Simulation summary

| compound | space group | case | theory | total magnetic moment per atom [μB per atom] |
|---|---|---|---|---|
| GdOBr | P4/nmm | under biaxial strain of -3% in the (001) plane, other dimensions fixed | LDA | 2.33 |